Calculated properties

Ge(100)-(2×1), with one SH and one H on each dimer, and every SH on the same side of the row, recoil ejection of GeH from the surface, kick along the outward normal to the group GeH as a whole, which has 3 Ge-Ge bonds to the surface and whose Ge lies 2.34 Å below the highest atom, 1.28 nm² cell at 0 K, one trajectory after a recoil of 7.901 eV / r2SCAN molecular dynamics / normal kinetic energy of GeH at 13.06 fs: 6.85 eV / normal kinetic energy of GeH at 23.64 fs: 5.29 eV / normal kinetic energy of GeH at 39.04 fs: 3.40 eV / normal kinetic energy of GeH at 56.64 fs: 2.57 eV / normal kinetic energy of GeH at 77.33 fs: 2.08 eV / normal kinetic energy of GeH at 99.96 fs: 1.58 eV